Calculated properties

According to HSE, YOs (P63/mmc) has a V/N of 23.3 Å³/atom.